Calculated properties

compound  space group  system  theory  remark  result
HfO2  P-3m1  [11-20]–[0001] shear strain: +1.8%  DFT-LDA  -  energy relative to the unstrained cell 0.024 meV/atom; shear stress 0.031 GPa
B4Cr3  Immm  biaxial ε_∥ = +4.5%, (100) plane  PET-MAD-S 1.6 (machine-learned potential)  -  energy relative to the unstrained cell 59.83 meV/atom; mean in-plane stress, positive in tension 26.29 GPa
CoSiV  Pnma  biaxial ε_∥ = -2%, (100) plane  CHGNet 0.3.0 (machine-learned potential)  -  energy relative to the unstrained cell 3.112 meV/atom; mean in-plane stress, positive in tension -2.631 GPa
CSi  P-6m2  biaxial ε_∥ = +3.6%, (0001) plane  rev-vdW-DF2  -  energy relative to the unstrained cell 69.52 meV/atom; mean in-plane stress, positive in tension 20.76 GPa
Ag2InSn  P4/mmm  biaxial ε_∥ = +3%, (001) plane  PET-MAD-S 1.6 (machine-learned potential)  -  energy relative to the unstrained cell 9.777 meV/atom; mean in-plane stress, positive in tension 2.224 GPa
ordered Sn0.25Si0.25Ge0.5  Cm  biaxial ε_∥ = +1%, (001) plane  DFT (r2SCAN)  -  energy relative to the unstrained cell 2.036 meV/atom; mean in-plane stress, positive in tension 1.391 GPa
ordered SrZr0.5Ti0.5O3  Fm-3m  -2% strain applied along the [001] axis  DFT (r2SCAN)  -  energy relative to the unstrained cell 5.548 meV/atom; uniaxial stress, positive in tension -6.773 GPa
zinc-blende TeZn  -  biaxial ε_∥ = -1%, (001) plane  DFT (PBE)  -  energy relative to the unstrained cell 1.577 meV/atom; mean in-plane stress, positive in tension -0.621 GPa
Bi2Te2Se  R-3m  -3% biaxial strain in the (0001) plane, other dimensions held  PET-OMat-S+D3(BJ) (machine-learned potential)  -  energy relative to the unstrained cell 19.57 meV/atom; mean in-plane stress, positive in tension -3.472 GPa
antifluorite Rb2S  Fm-3m  (001) in-plane biaxial strain of -3%, no out-of-plane cell relaxation  DFT (PBE)  doubtful  energy relative to the unstrained cell 12.34 meV/atom
PdSSe  P21/c  -1% strain applied along the [001] axis  rev-vdW-DF2  doubtful  energy relative to the unstrained cell 0.514 meV/atom
W3O8  Cmmm  +1.5% biaxial strain in the (001) plane, other dimensions held  DFT (PBE)  -  energy relative to the unstrained cell 10.47 meV/atom; mean in-plane stress, positive in tension 9.440 GPa